First-principles data

Compound	Space group	Case	Method	Remark	Result
monoclinic PdCaGe	P2<sub>1</sub>/c	(0 1 0) facet, 8.6 Å thick layer	r²SCAN	-	density of states within about 0.2 eV of the Fermi energy 0.520 states/eV per atom
monoclinic TeSO<sub>4</sub>	Cc	point defect F<sub>O</sub> (site 2 of 4), substitution level 1/16	MS0	-	total spin magnetic moment of the cell 1 μ_B; maximum local spin moment 0.356 μ_B
RbNiBr3	P63/mmc	(10-10) surface, 12.5 Å film	HISS	not the ground state	E<sub>vac</sub> − E<sub>VBM</sub> 6.7 eV
rhombohedral ZrHf<sub>2</sub>N<sub>2</sub>	R3m	(11-20) facet, 9.6 Å thick layer	r²SCAN	-	work function φ 3.4 eV